Task: estimate the harmonic transition-state theory on r2SCAN+rVV10//rev-vdW-DF2 result for the surface reaction HN(CH₃)₂_ads → CH₃NHCH₂_ads + H_ads on single-crystal Ru(101̄1) (remark: the same calculation in rev-vdW-DF2 missed its lab check on barriers).
Answer: 200 °C forward rate constant, log10(k/s⁻¹) 7.9, 300 °C forward rate constant, log10(k/s⁻¹) 8.7, 400 °C forward rate constant, log10(k/s⁻¹) 9.2, log10 of the reverse rate coefficient in s⁻¹ per surface site at 300 °C, for unit coverages of the reacting species 2.9 and common logarithm of the reaction probability per molecule striking the surface from the gas at 300 °C 0.0